{"compound": "amorphous Al2O3 with 7.2 OH per nm²", "system": "reaction O-[C4H12NSi]* + Mo(NMe2)4 → O-Mo(NMe2)3* + [C4H12NSi]NMe2 (Mo(NMe2)4 = tetrakis(dimethylamido)molybdenum) at a full inhibitor layer of bis(dimethylamino)dimethylsilane (bound by SiMe2(NMe2)2 + H* → SiC4H12N* + C2H7N; 1.8 per nm²), 1.11 nm² cell, gas at 10 Pa", "method": "transition-state theory on r²SCAN+rVV10", "remark": "not checked against measurements; an unconfirmed saddle; its electronic state is in doubt; one patch of a glass that a learned potential made; the slab has a lower form; with estimated vibrations", "lg(A/s⁻¹) for the forward reaction of the adsorbed reactant, T = 250 °C": 9.4, "decadic logarithm of the rate coefficient in s⁻¹ for reaction out of the adsorbed state at 250 °C": -15.2}
{"compound": "Ru (0001), bare", "system": "reaction [C4H9S]* + Ru(EtCp)(dmpd) → dmpd* + [C4H9S]Ru(EtCp) (Ru(EtCp)(dmpd) = (2,4-dimethylpentadienyl)(ethylcyclopentadienyl)ruthenium) at a full inhibitor layer of butanethiol (bound by BuSH → C4H9S* + ½ H2; 5.7 per nm²), less one molecule per cell,, 1.57 nm² cell, gas at 10 Pa", "method": "transition-state theory on r²SCAN+rVV10", "remark": "not checked against measurements; a higher saddle may lie on the way; from a constrained structure, not a true saddle; with estimated vibrations", "lg(A/s⁻¹) for the forward reaction of the adsorbed reactant, T = 250 °C": 14.0, "decadic logarithm of the rate coefficient in s⁻¹ for reaction out of the adsorbed state at 250 °C": -13.9}
{"compound": "amorphous SiO2 with 4.1×10¹⁴ OH/cm²", "system": "reaction O-[C4H12NSi]* + WF6 → O-WF5* + [C4H12NSi]F at a full inhibitor layer of bis(dimethylamino)dimethylsilane (bound by SiMe2(NMe2)2 + H* → SiC4H12N* + C2H7N; 2.1 per nm²), 1.45 nm² cell, gas at 10 Pa", "method": "transition-state theory on r²SCAN+rVV10", "remark": "not checked against measurements; one patch of a glass that a learned potential made; the slab has a lower form; with estimated vibrations", "lg(A/s⁻¹) for the forward reaction of the adsorbed reactant, T = 400 °C": 10.5, "decadic logarithm of the rate coefficient in s⁻¹ for reaction out of the adsorbed state at 400 °C": -0.7}
{"compound": "amorphous Si3N4 with 4.3×10¹⁴ cm⁻² NH2 and 4.3×10¹⁴ cm⁻² NH", "system": "reaction OctPO3H2 → C8H18O3P* + H* (by O-H scission, opening one of the surface's Si-N bonds; OctPO3H2 = octylphosphonic acid), 2.33 nm² cell, gas at 10 Pa", "method": "transition-state theory on r²SCAN+rVV10", "remark": "this method missed its lab check on sticking probabilities; a higher saddle may lie on the way; its edge-sharing tetrahedra may be unusually reactive; one patch of a glass that a learned potential made; the slab has a lower form", "lg(A/s⁻¹) for the forward reaction of the adsorbed reactant, T = 250 °C": 13.8, "decadic logarithm of the rate coefficient in s⁻¹ for reaction out of the adsorbed state at 250 °C": 12.0}
{"compound": "Mo (110), bare", "system": "reaction [C5H14NSi]* + InMe3 → Me* + [C5H14NSi]InMe2* (InMe3 = trimethylindium) at a full inhibitor layer of (dimethylamino)trimethylsilane (bound by SiMe3(NMe2) → SiC5H14N* + ½ H2; 2.0 per nm²), 1.54 nm² cell, gas at 10 Pa", "method": "transition-state theory on r²SCAN+rVV10", "remark": "not checked against measurements; from a constrained structure, not a true saddle; with estimated vibrations", "lg(A/s⁻¹) for the forward reaction of the adsorbed reactant, T = 250 °C": 10.8, "decadic logarithm of the rate coefficient in s⁻¹ for reaction out of the adsorbed state at 250 °C": 4.3}
{"compound": "amorphous HfO2 with 6.7 OH per nm²", "system": "reaction O-[C4H12NSi]* + HfCpCl3 → O-Hf(C5H5)Cl2* + [C4H12NSi]Cl (HfCpCl3 = trichloro(cyclopentadienyl)hafnium) at a full inhibitor layer of bis(dimethylamino)dimethylsilane (bound by SiMe2(NMe2)2 + H* → SiC4H12N* + C2H7N; 1.7 per nm²), 1.19 nm² cell, gas at 10 Pa", "method": "transition-state theory on r²SCAN+rVV10", "remark": "not checked against measurements; an unconfirmed saddle; one patch of a glass that a learned potential made; with estimated vibrations", "lg(A/s⁻¹) for the forward reaction of the adsorbed reactant, T = 250 °C": 12.0, "decadic logarithm of the rate coefficient in s⁻¹ for reaction out of the adsorbed state at 250 °C": -7.0}
{"compound": "hydroxylated monoclinic ZrO2(-111) facet bearing 4.5 bridging OH groups per square nanometer", "system": "reaction [C5H13O2Si]* + Hf(NMe2)4 → NMe2* + [C5H13O2Si]Hf(NMe2)3* (Hf(NMe2)4 = tetrakis(dimethylamido)hafnium) at a full inhibitor layer of trimethoxy(propyl)silane (bound by Si(nPr)(OMe)3 + H* → SiC5H13O2* + CH4O; 2.3 per nm²), 1.33 nm² cell, gas at 10 Pa", "method": "transition-state theory on r²SCAN+rVV10", "remark": "not checked against measurements; from a constrained structure, not a true saddle; with estimated vibrations", "lg(A/s⁻¹) for the forward reaction of the adsorbed reactant, T = 250 °C": 7.1, "decadic logarithm of the rate coefficient in s⁻¹ for reaction out of the adsorbed state at 250 °C": -29.8}
{"compound": "bare TiN(100) slab", "system": "reaction [C2H3O2]* + Mo(cht)(CO)3 → [C2H3O2]Mo(cht)(CO)2* + CO (Mo(cht)(CO)3 = tricarbonyl(cycloheptatriene)molybdenum) at a full inhibitor layer of acetic acid (bound by AcOH → C2H3O2* + ½ H2; 5.6 per nm²), less one molecule per cell,, 1.78 nm² cell, gas at 10 Pa", "method": "transition-state theory on r²SCAN+rVV10", "remark": "not checked against measurements; a spectator ligand has slipped on or left its metal; an unconfirmed saddle; with estimated vibrations", "lg(A/s⁻¹) for the forward reaction of the adsorbed reactant, T = 250 °C": 13.1, "decadic logarithm of the rate coefficient in s⁻¹ for reaction out of the adsorbed state at 250 °C": -11.8}
{"compound": "2×1-reconstructed Si(100) with both atoms of each dimer terminated by one H apiece", "system": "reaction HfCp(OMe)3 → Hf(C5H5)(OMe)2* + OMe* (opening one of the surface's Si-Si bonds; HfCp(OMe)3 = (cyclopentadienyl)trimethoxohafnium), 1.18 nm² cell, gas at 10 Pa", "method": "transition-state theory on r²SCAN+rVV10", "remark": "this method missed its lab check on sticking probabilities; a lower path may exist; with estimated vibrations", "lg(A/s⁻¹) for the forward reaction of the adsorbed reactant, T = 250 °C": 11.4, "decadic logarithm of the rate coefficient in s⁻¹ for reaction out of the adsorbed state at 250 °C": -9.2}
{"compound": "bare W(110)", "system": "reaction Hf(OtBu)4 → Hf(OtBu)3* + OtBu* (Hf(OtBu)4 = tetrakis(tert-butoxo)hafnium) at a full inhibitor layer of bis(dimethylamino)dimethylsilane (bound by SiMe2(NMe2)2 → SiC4H12N* + C2H6N*; 1.3 per nm²), 1.48 nm² cell, gas at 10 Pa", "method": "transition-state theory on r²SCAN+rVV10", "remark": "not checked against measurements; from a constrained structure, not a true saddle; the inhibitors move aside, over an unknown barrier; with estimated vibrations", "lg(A/s⁻¹) for the forward reaction of the adsorbed reactant, T = 250 °C": 9.8, "decadic logarithm of the rate coefficient in s⁻¹ for reaction out of the adsorbed state at 250 °C": -20.0}
{"compound": "Cu (111), bare", "system": "reaction HfCp2Cl2 → Hf(C5H5)2Cl* + Cl* (HfCp2Cl2 = dichlorobis(cyclopentadienyl)hafnium), 0.88 nm² cell, gas at 10 Pa", "method": "transition-state theory on r²SCAN+rVV10", "remark": "this method missed its lab check on sticking probabilities", "lg(A/s⁻¹) for the forward reaction of the adsorbed reactant, T = 250 °C": 12.2, "decadic logarithm of the rate coefficient in s⁻¹ for reaction out of the adsorbed state at 250 °C": 9.5}
{"compound": "amorphous WO3 with 4.1 OH per nm² (a model of tungsten's native oxide)", "system": "reaction O-H* + HfCp2Cl2 → O-Hf(C5H5)Cl2* + CpH (HfCp2Cl2 = dichlorobis(cyclopentadienyl)hafnium), 1.46 nm² cell, gas at 10 Pa", "method": "transition-state theory on r²SCAN+rVV10", "remark": "this method missed its lab check on sticking probabilities; a lower path may exist; one patch of a glass that a learned potential made; with estimated vibrations", "lg(A/s⁻¹) for the forward reaction of the adsorbed reactant, T = 250 °C": 11.7, "decadic logarithm of the rate coefficient in s⁻¹ for reaction out of the adsorbed state at 250 °C": 0.1}